When Pd3Al (space group Fm-3m) is calculated with MEAM (force field), the atomic volume is 13.7 Å³/atom.
When LaNa2BiS4 (space group P2/m) is calculated with PBEsol, the atomic volume is 24.1 Å³/atom.